DFT results

| compound | case | method | remark | result |
|---|---|---|---|---|
| an O vacancy near the interface of amorphous HfO2 on amorphous In2O3 | 0.0 Å into the amorphous HfO2 from interface 1, at a site bonded to 3 Hf + 1 In, Fermi level at the VBM of amorphous In2O3, against O2 molecules | HSE | one site in one model; a lower structure may be missing; not checked against measurements | defect formation energy E_f for q = +2 -1.20 eV |
| reaction Al(CH3CH(CH2)CH3)2(iPr-amd)* → Al(CH3CH(CH2)CH3)(iPr-amd)* + CH3CH(CH2)CH3* on Al/Ni-terminated NiAl(110) | iPr-amd: N,N'-diisopropylacetamidinate | rev-vdW-DF2 | this method puts whole depositions too far uphill | reaction energy at infinite separation of the adsorbed species -0.41 eV |
| gas-phase dissociative electron attachment e⁻ + AlH(nPr) → AlH + nPr⁻ | - | B2GP-PLYP-D3(BJ)//ωB97X-D3(BJ) | not checked against measurements | thermochemical threshold at 0 K 1.89 eV |
| amorphous SiO₂ surface bearing 4.1 OH groups per nm² | reaction C6H15OSi* + H* → C6H16OSi at a full inhibitor layer of (tert-butyl)(dimethylamino)dimethylsilane (bound by SiMe2(tBu)(NMe2) + H* → SiC6H15* + C2H7N; 2.1 per nm²), slab cell with a surface area of 1.45 nm² | transition-state theory on rev-vdW-DF2//r²SCAN+rVV10 | r2SCAN+rVV10 missed its lab check on layers' densities and losses; one patch of a glass that a learned potential made; the products lie above the transition state; the slab has a lower form | Arrhenius Ea of the forward reaction at 250 °C 1.20 eV; log10[k₊ (s⁻¹)] for the forward reaction at 250 °C 1.4 |